With r²SCAN, we obtain for substitutional Mo on Si sites at the (110) twin boundary of MnP-type NiSi (substituting for Si 1.9 Å from the boundary plane, one solute atom per 0.68 nm²) (remark: not checked against measurements) a bulk-to-segregation-site energy difference for the solute, substitutional in bulk NiSi as reference (negative = exothermic segregation) of -0.57 eV.
With r²SCAN, we obtain for Ni substituting for Si at the coincidence interface of Pnma NiSi(010) with Ta-terminated WC-type TaN(0001) (substituting on the most open Si site, one antisite atom per 1.42 nm², matched at 5:19 surface cells, rotated by 7.4°, TaN strained by 3.5% and -3%) (remark: not checked against measurements; an idealized interface, with no sites tried inside the TaN) a bulk-to-segregation-site energy difference for the solute, substitutional in bulk NiSi as reference (negative = exothermic segregation) of -1.62 eV.